Calculated properties

crystal & space group & functional & result \\
\hline
Li2CdTiO4 & I-42m & r²SCAN & formation enthalpy -2.40 eV/atom \\
NbTeSe & P3m1, no. 156 & r²SCAN & V/N 25.8 A^3/atom \\